{"compound": "Mg1 Rh1 Ti2", "space_group": "P4mm", "system": "at 6 GPa", "method": "hybrid DFT (HSE06)", "density of states within about 0.2 eV of the Fermi energy [states/eV per atom]": 0.355, "avg. Fermi velocity vF [10⁵ m/s]": 4.333}
{"compound": "Pb5 S2 Se3", "space_group": "I4/mmm", "system": "+3% biaxial strain in the (001) plane, other dimensions held", "method": "GW (G₀W₀@HSE06)", "theoretical direct band gap [eV]": 0.942}
{"compound": "SnO₂ (tin(IV) oxide)", "space_group": "Pnma", "system": "on the lattice of TiO2", "method": "DFT (PBEsol)", "theoretical direct band gap [eV]": 2.246, "measured": "unstrained SnO2 (rutile, P42/mnm): band gap = 3.7 eV (0 K)"}
{"compound": "C1 Hf1 Ti2", "space_group": "Cmmm", "method": "BEEF-vdW", "cell volume per atom [Å³/atom]": 15.6}
{"compound": "Ba1 Ca4 O5", "space_group": "C2/m", "method": "DFT (PBEsol)", "remark": "doubtful", "average κL at 300 K [W/(m·K)]": 2.687, "average lattice thermal conductivity of the isotopically pure crystal at 300 K [W/(m·K)]": 2.696}
{"compound": "Hg1 Se3 Te2 Zn4", "space_group": "R3m", "method": "DFT (r2SCAN)", "remark": "without LO-TO splitting", "ω_max(Γ) [cm^-1]": 230}
{"compound": "Co3 Ga2 V1", "space_group": "P4/mmm", "method": "DFT (LDA)", "cell volume per atom [Å³/atom]": 11.1}
{"compound": "Al1 Ga1 In2 S4", "space_group": "I4̄2m", "method": "hybrid DFT (HSE06)", "lowest ω_opt(Γ) (< 0 if imaginary) [cm^-1]": 45.57}
{"compound": "Ge7S2SeTe4", "space_group": "R3m", "method": "DFT (PBEsol)", "remark": "doubtful: the cell is unstable against strain in DFT", "elastic constant C11 [GPa]": 110.3, "elastic constant C12 [GPa]": 25.99, "elastic constant C13 [GPa]": 27.87, "elastic constant C33 [GPa]": 54.18, "elastic constant C44 [GPa]": -5.33}
{"compound": "SnTiO3", "space_group": "P21/m", "method": "r2SCAN+rVV10", "theoretical direct band gap [eV]": 2.393}
{"compound": "Pd1 Pt1 Zn1", "space_group": "I4mm", "method": "PET-OMat-S (machine-learned potential)", "lowest ω_opt(Γ) (< 0 if imaginary) [cm^-1]": 102.8}
{"compound": "Ca1 Lu1 Zn1", "space_group": "I4mm", "method": "DFT (PBEsol)", "elastic constant C13 [GPa]": 27.77, "elastic constant C33 [GPa]": 66.36, "elastic constant C44 [GPa]": 29.50, "unscreened plasma energy averaged over polarisation directions [eV]": 3.107, "bare in-plane plasma frequency ωp,ab [eV]": 3.164, "ħω_p,c [eV]": 2.992}
{"compound": "As4 Cd2 Si1 Sn1", "space_group": "I4̄", "method": "HISS", "theoretical Eg [eV]": 1.30}
{"compound": "HfTi2Te6", "space_group": "P-31m", "system": "-2% biaxial strain in the (0001) plane", "method": "r2SCAN+D3(BJ)", "εzz (z normal to the (0001) plane) [%]": 1.689}
{"compound": "CdHOF", "space_group": "Pmn21", "method": "DFT (LDA)", "cell volume per atom [Å³/atom]": 10.7}
{"compound": "Co4 Sc1 Zn1", "space_group": "F4̄3m", "method": "PBEsol+SOC", "magnetic moment [μ_B/atom]": 0.77}
{"compound": "Se1 Sn3 Te2", "space_group": "P3m1", "method": "DFT (PBEsol)", "cell volume per atom [Å³/atom]": 29.4}
{"compound": "In1 S3 Sc6 Tl2", "space_group": "C2/m", "method": "MACE-MPA-0 (machine-learned potential)", "lowest ω_opt(Γ) (< 0 if imaginary) [cm^-1]": 57.19}
{"compound": "In3 S1 Se1", "space_group": "P2/m", "method": "N12", "formation energy per atom [eV atom⁻¹]": -0.25}
{"compound": "Al3 Au1 In2 Sc3", "space_group": "P6̄2m", "method": "HSE12", "density of states within about 0.2 eV of the Fermi energy [states/eV per atom]": 0.305}
{"compound": "Ru2 V1 Zn1", "space_group": "P4/mmm", "system": "-1.5% uniaxial strain along [110]", "method": "hybrid DFT (HSE06)", "lowest ω_opt(Γ) (< 0 if imaginary) [cm^-1]": 83.46}
{"compound": "Ga2 Pt3 Sr1", "space_group": "P6/mmm", "method": "optB88-vdW", "theoretical Eg [eV]": 0.00}
{"compound": "Ga8 Se7 Te1", "space_group": "P3m1", "system": "-0.75% uniaxial strain along [11-20]", "method": "PET-MAD-S 1.6+D3(BJ) (machine-learned potential)", "total energy per atom referenced to zero strain [meV per atom]": 0.375, "applied uniaxial stress (σ > 0 for tension) [GPa]": -0.659}
{"compound": "Ti3P4", "space_group": "Pnma", "method": "DFT (r2SCAN)", "remark": "without LO-TO splitting", "ω_max(Γ) [cm^-1]": 468}
{"compound": "inverse perovskite Sr₃PbO", "system": "+2% biaxial strain in the (110) plane, other dimensions held", "method": "hybrid DFT (HSE06)", "theoretical direct band gap [eV]": 0.203, "total energy per atom referenced to zero strain [meV per atom]": 7.712, "direction-averaged in-plane stress σip (positive for tension) [GPa]": 2.133}
{"compound": "Al1 Ga1 W4", "space_group": "Cmmm", "method": "DFT (PBEsol)", "highest zone-center phonon frequency of the computed cell [cm^-1]": 350.0, "excess enthalpy over a mechanical mixture of I4/mmm W₂Al and I4/mmm W₂Ga [meV per atom]": 2.508}
{"compound": "Ca1 F6 Sn1", "space_group": "Fm3̄m", "method": "DFT (PBEsol)", "static εr": 4.8}
{"compound": "TiSiC2", "space_group": "P3m1", "method": "DFT (r2SCAN)", "cell volume per atom [Å³/atom]": 11.7}
{"compound": "WC-type molybdenum monocarbide", "system": "+1% biaxial strain in the (10-10) plane", "method": "MS2", "theoretical Eg [eV]": 0.00, "measured": "unstrained MoC (NaCl type, Fm-3m): band gap = 0 eV (a metal, no gap)"}
{"compound": "La₂Se₃ (dilanthanum triselenide)", "space_group": "Pnma", "method": "DFT (r2SCAN)", "theoretical Eg [eV]": 1.06, "measured": "La2Se3 (I-43d): band gap = 2.3 eV"}
{"compound": "Sr3CaBr8", "space_group": "I4/mmm", "system": "+3% uniaxial strain along [001]", "method": "hybrid DFT (HSE06)", "theoretical Eg [eV]": 5.03}
{"compound": "Al2 Mo1 Rh3", "space_group": "P4/mmm", "method": "HSE12s", "theoretical Eg [eV]": 0.00}